Calculations on CaPd2P2 in I4/mmm with r2SCAN meta-GGA (remark: without LO-TO splitting) yield a top zone-centre optical mode of 455 cm⁻¹.